## V6GaAl (space group Pm-3)
r2SCAN meta-GGA results
real part of the dielectric function at 633 nm: 5.2
imaginary permittivity ε″ at 633 nm: 28

## TiCuZn2 (space group P4/mmm)
r2SCAN meta-GGA results
real part of the dielectric function at 633 nm: -0.80
imaginary permittivity ε″ at 633 nm: 15